At the DFT-r2SCAN level, V-phase Sc<sub>2</sub>AlSi<sub>2</sub> (spin-orbit: if heavy) shows a ρ<sub>ph</sub>(300 K) along the best-conducting direction (r2SCAN, SOC-corrected where applicable) of 24.06 μΩ cm, a ρ<sub>max</sub>/ρ<sub>min</sub> over directions (r2SCAN, SOC-corrected where applicable) of 1.20, an electrical resistivity due to phonon scattering at 77 K in the Ziman approximation, using r2SCAN with any correction for spin-orbit interaction of 2.39 μΩ cm, a (1/ρ)(dρ/dT) of the phonon-limited resistivity at 300 K in r2SCAN with any SOC correction of 0.408 % per K, a Drude relaxation time at 300 K (r2SCAN, with any spin-orbit correction) of 16.3 fs and a r2SCAN plasma energy including any spin-orbit correction of 3.33 eV. At the DFT-r2SCAN level, Nb<sub>3</sub>Tc<sub>2</sub>Ru<sub>2</sub>Zn<sub>2</sub> [I4/mmm] (spin-orbit: if heavy) shows a ρ<sub>ph</sub>(300 K) along the best-conducting direction (r2SCAN, SOC-corrected where applicable) of 18.08 μΩ cm, a ρ<sub>max</sub>/ρ<sub>min</sub> over directions (r2SCAN, SOC-corrected where applicable) of 1.25, an electrical resistivity due to phonon scattering at 77 K in the Ziman approximation, using r2SCAN with any correction for spin-orbit interaction of 2.69 μΩ cm, a (1/ρ)(dρ/dT) of the phonon-limited resistivity at 300 K in r2SCAN with any SOC correction of 0.368 % per K, a Drude relaxation time at 300 K (r2SCAN, with any spin-orbit correction) of 16.8 fs and a r2SCAN plasma energy including any spin-orbit correction of 3.87 eV. At the DFT-r2SCAN level, Zr4CN3 [Pm-3m] (spin-orbit: if heavy) shows a ρ<sub>ph</sub>(300 K) along the best-conducting direction (r2SCAN, SOC-corrected where applicable) of 15.78 μΩ cm, a ρ<sub>max</sub>/ρ<sub>min</sub> over directions (r2SCAN, SOC-corrected where applicable) of 1.00, an electrical resistivity due to phonon scattering at 77 K in the Ziman approximation, using r2SCAN with any correction for spin-orbit interaction of 1.34 μΩ cm, a (1/ρ)(dρ/dT) of the phonon-limited resistivity at 300 K in r2SCAN with any SOC correction of 0.442 % per K, a Drude relaxation time at 300 K (r2SCAN, with any spin-orbit correction) of 6.2 fs and a r2SCAN plasma energy including any spin-orbit correction of 7.05 eV. At the DFT-r2SCAN level, Y<sub>5</sub>In<sub>2</sub>O<sub>2</sub> [Imma] shows a ρ<sub>ph</sub>(300 K) along the best-conducting direction (r2SCAN, SOC-corrected where applicable) of 71.19 μΩ cm. According to DFT-r2SCAN, ScTi<sub>4</sub>C<sub>4</sub>O [I4/mmm] (spin-orbit: if heavy) has a ρ<sub>ph</sub>(300 K) along the best-conducting direction (r2SCAN, SOC-corrected where applicable) of 10.65 μΩ cm, a ρ<sub>max</sub>/ρ<sub>min</sub> over directions (r2SCAN, SOC-corrected where applicable) of 8.74, an electrical resistivity due to phonon scattering at 77 K in the Ziman approximation, using r2SCAN with any correction for spin-orbit interaction of 0.54 μΩ cm, a temperature coefficient of the phonon-limited resistivity at 300 K of 0.542 % per K, a Drude relaxation time at 300 K (r2SCAN, with any spin-orbit correction) of 22.9 fs and a r2SCAN plasma energy including any spin-orbit correction of 3.76 eV. At the DFT-r2SCAN level, Sc<sub>2</sub>TcNi [Fm-3m] (spin-orbit: if heavy) shows a ρ<sub>ph</sub>(300 K) along the best-conducting direction (r2SCAN, SOC-corrected where applicable) of 8.38 μΩ cm, a ρ<sub>max</sub>/ρ<sub>min</sub> over directions (r2SCAN, SOC-corrected where applicable) of 1.00, a phonon-limited electrical resistivity at 77 K from the Ziman formula of 1.16 μΩ cm, a (1/ρ)(dρ/dT) of the phonon-limited resistivity at 300 K in r2SCAN with any SOC correction of 0.370 % per K, a Drude relaxation time at 300 K (r2SCAN, with any spin-orbit correction) of 18.0 fs and a r2SCAN plasma energy including any spin-orbit correction of 5.70 eV. According to DFT-r2SCAN, Ni<sub>2</sub>GaAl<sub>2</sub> [P-3m1] has a ρ<sub>ph</sub>(300 K) along the best-conducting direction (r2SCAN, SOC-corrected where applicable) of 5.13 μΩ cm. According to DFT-r2SCAN, Zr3TiBe2B6 [P6/mmm] (spin-orbit: if heavy) has a ρ<sub>ph</sub>(300 K) along the best-conducting direction (r2SCAN, SOC-corrected where applicable) of 12.00 μΩ cm, a ρ<sub>max</sub>/ρ<sub>min</sub> over directions (r2SCAN, SOC-corrected where applicable) of 1.39, an electrical resistivity due to phonon scattering at 77 K in the Ziman approximation, using r2SCAN with any correction for spin-orbit interaction of 0.71 μΩ cm, a temperature coefficient of the phonon-limited resistivity at 300 K of 0.496 % per K, a Drude relaxation time at 300 K (r2SCAN, with any spin-orbit correction) of 18.2 fs and a r2SCAN plasma energy including any spin-orbit correction of 4.51 eV.